DFT results

| Formula | Symmetry | System | Theory | Calculated band-gap energy [eV] |
|---|---|---|---|---|
| Rb2NbBr2I4 | C2/m, No. 12 | +1.5% uniaxial strain along [100], other dimensions held | GGA-PBEsol | 0.00 |